Simulation summary

Sc$_{12}$Ir$_{2}$TeSe$_{3}$ in P-6 | BEEF-vdW | electronic density of states near the Fermi level (within about 0.4 eV): 1.067 states/eV per atom | E$_{mix}$ (ref. Sc$_{6}$IrTe$_{2}$ and Sc$_{6}$IrSe$_{2}$, both P-62m): 4.969 meV atom⁻¹
Lu-Ni-Al compound LuNiAl$_{2}$ in Cmcm, (001) surface plane, slab thickness = 6.8 Å | r2SCAN+rVV10 | electronic density of states near the Fermi level (within about 0.2 eV): 0.669 states/eV per atom
V-Al-Sn compound V$_{12}$AlSn$_{3}$ in Fm-3 | HISS | calculated band gap E$_{g}$: 0.00 eV
Pd-Ni compound PdNi$_{7}$ in R-3m, Cu$_\text{Ni}$ (site 3 of 4), dopant: Cu, 14.3% | GGA-PBEsol | a: 2.518 Å | c: 48.66 Å | average distance from the impurity site to the 12 nearest atoms: 2.501 Å | ΔV$_{atom}$/V$_{atom}$: 0.890 %
In4Al3As6Sb in Cm, Zn substituting for In (site 1 of 4), 1 in 12 | r²SCAN | ΔE$_{sub}$: 0.65 eV
Cd$_{4}$Hg$_{4}$Se$_{2}$TeS$_{5}$ in Cm | Stillinger-Weber (force field) | isotropic shear modulus μ (Hill approximation): 27.70 GPa | aggregate Young's modulus Y (VRH): 71.60 GPa | highest Γ-point phonon frequency of the simulation cell: 357.6 cm^-1 | E$_{mix}$ (ref. Cd$_{2}$Hg$_{2}$SeTe$_{3}$ and Cd$_{2}$Hg$_{2}$SeS$_{3}$, both P3m1): 5.994 meV atom⁻¹ | ν$_{VRH}$: 0.292 | polycrystalline longitudinal elastic wave velocity v$_{l}$: 3.782 km/s
Sr-Au-Al compound Sr$_{2}$AuAl in R3m | r2SCAN+SOC (remark: doubtful) | mean Fermi velocity ⟨v$_{F}$⟩: 3.761 10⁵ m/s
titanium tungsten germanide TiWGe$_{4}$ in F222 | GGA-PBEsol | ΔE$_{f}$: -0.23 eV atom⁻¹
hafnium tantalum carbide HfTaC$_{2}$ in P4/nmm, (100) surface plane, slab thickness = 4.8 Å | HSE | vacuum work function: 3.79 eV
La-Pt-Sn compound La$_{2}$Pt$_{2}$Sn in P2/m | GGA-PBEsol | electronic density of states near the Fermi level (within about 0.4 eV): 0.596 states/eV per atom
Ag$_{3}$TeS$_{3}$ in P2$_{1}$/m, P$_\text{S}$ (site 3 of 3), 1 in every 12 substituted | GGA-PBEsol | electronic density of states near the Fermi level (within about 0.4 eV): 0.215 states/eV per atom
hafnium ruthenium germanide Hf$_{4}$Ru$_{7}$Ge$_{6}$ in Im-3m, Y$_\text{Hf}$, 1 in every 8 substituted | rev-vdW-DF2 (remark: doubtful: it includes the strain energy of another functional's geometry) | ΔE$_{sub}$: 0.00 eV
Mg5ZnO6 in P-4m2, N substituting for O (site 1 of 3), 1 in 12 | HSE | a: 5.579 Å | c: 5.625 Å | average distance from the impurity site to the 4 nearest atoms: 2.016 Å | ΔV$_{atom}$/V$_{atom}$: 0.772 %
palladium nickel telluride PdNiTe in Pnma, (010) surface plane, slab thickness = 3.7 Å | r²SCAN | EA: 4.52 eV
Hf$_{2}$Zr$_{3}$C$_{2}$N$_{3}$ in I4/mmm | GGA-PBEsol | electronic density of states near the Fermi level (within about 0.2 eV): 0.249 states/eV per atom | isotropic shear modulus μ (Hill approximation): 188.4 GPa | aggregate Young's modulus Y (VRH): 456.1 GPa | C$_{11}$: 502.2 GPa | C$_{12}$: 177.4 GPa | C$_{13}$: 108.8 GPa
In$_{8}$Te$_{4}$Se$_{3}$S in Pm | HSE06+D3(BJ) | calculated largest E$_{g}$ near the Fermi energy: 0.956 eV | calculated E$_{LUMO}$ − E$_{HOMO}$: 0.956 eV